[diffusion Monte Carlo on cohesion (with LDA's fixed nodes)] SrMg2Sb2 (P-3m1): diffusion Monte Carlo cohesive energy = 2.91 eV per atom
[diffusion Monte Carlo on cohesion (with LDA's fixed nodes)] CaMg2Sb2 (P-3m1): diffusion Monte Carlo cohesive energy = 2.89 eV per atom
[diffusion Monte Carlo on cohesion (with LDA's fixed nodes)] Y2O2Te (I4/mmm): diffusion Monte Carlo cohesive energy = 6.57 eV per atom
[diffusion Monte Carlo on cohesion (with LDA's fixed nodes)] MgY6Si2S14 (P3): diffusion Monte Carlo cohesive energy = 5.38 eV per atom
[diffusion Monte Carlo on cohesion (with LDA's fixed nodes)] SiSeS (P21/c): diffusion Monte Carlo cohesive energy = 4.04 eV per atom
[diffusion Monte Carlo on cohesion (with LDA's fixed nodes)] cubic BP: diffusion Monte Carlo cohesive energy = 5.19 eV per atom [lab value: cohesive energy 984 kJ/mol (heats of formation)]
[diffusion Monte Carlo on cohesion (with LDA's fixed nodes)] vacancy-ordered double perovskite Rb2TeCl6 (Fm-3m): diffusion Monte Carlo cohesive energy = 2.75 eV per atom
[diffusion Monte Carlo on cohesion (with LDA's fixed nodes)] NaGeN (P63mc): diffusion Monte Carlo cohesive energy = 3.46 eV per atom
[diffusion Monte Carlo on cohesion (with LDA's fixed nodes)] Ba2OTe (P4/nmm): diffusion Monte Carlo cohesive energy = 4.51 eV per atom
[diffusion Monte Carlo on cohesion (with LDA's fixed nodes)] cotunnite-type SrH2: diffusion Monte Carlo cohesive energy = 2.80 eV per atom [lab value: cohesive energy 2.69 eV per atom]
[diffusion Monte Carlo on cohesion (with LDA's fixed nodes)] Ca4TeS3 (Pm-3m): diffusion Monte Carlo cohesive energy = 4.50 eV per atom
[diffusion Monte Carlo on cohesion (with LDA's fixed nodes)] P2Se5 (Fdd2): diffusion Monte Carlo cohesive energy = 2.76 eV per atom
[diffusion Monte Carlo on cohesion (with LDA's fixed nodes)] akimotoite (MgSiO3) (R-3): diffusion Monte Carlo cohesive energy = 5.939 eV per atom
[diffusion Monte Carlo on cohesion (with LDA's fixed nodes)] BaOCNI (Pnma): diffusion Monte Carlo cohesive energy = 5.27 eV per atom
[diffusion Monte Carlo on cohesion (with LDA's fixed nodes)] NaSb (P21/c): diffusion Monte Carlo cohesive energy = 2.26 eV per atom
[diffusion Monte Carlo on cohesion (with LDA's fixed nodes)] Sr2Ca(PO4)2 (R-3m): diffusion Monte Carlo cohesive energy = 5.79 eV per atom
[diffusion Monte Carlo on cohesion (with LDA's fixed nodes)] Al2BaSb2O7 (R32): diffusion Monte Carlo cohesive energy = 5.42 eV per atom
[diffusion Monte Carlo on cohesion (with LDA's fixed nodes)] Ca3PI3 (I4132): diffusion Monte Carlo cohesive energy = 3.62 eV per atom
[diffusion Monte Carlo on cohesion (with LDA's fixed nodes)] SrSiF6 (R-3m): diffusion Monte Carlo cohesive energy = 5.32 eV per atom
[diffusion Monte Carlo on cohesion (with LDA's fixed nodes)] Sb3AsS6 (Pmc21): diffusion Monte Carlo cohesive energy = 3.03 eV per atom
[diffusion Monte Carlo on cohesion (with LDA's fixed nodes)] LiSi2N3 (Cmc21): diffusion Monte Carlo cohesive energy = 5.62 eV per atom
[diffusion Monte Carlo on cohesion (with LDA's fixed nodes)] Li6Si2O7 (P-421m): diffusion Monte Carlo cohesive energy = 5.22 eV per atom
[diffusion Monte Carlo on cohesion (with LDA's fixed nodes)] Ba8As5H (C2): diffusion Monte Carlo cohesive energy = 3.55 eV per atom
[diffusion Monte Carlo on cohesion (with LDA's fixed nodes)] Cs2B12H12 (Fm-3): diffusion Monte Carlo cohesive energy = 4.36 eV per atom